{"formula": "Ag2TaAsO6", "sg": "R-3", "xc": "HSE06@PBE", "calculated smallest direct gap [eV]": 3.159}
{"formula": "InGa2AlO6", "sg": "No. 146", "case": "(0001) in-plane biaxial strain of -4.5%", "xc": "HSE06@PBE", "calculated smallest direct gap [eV]": 4.816}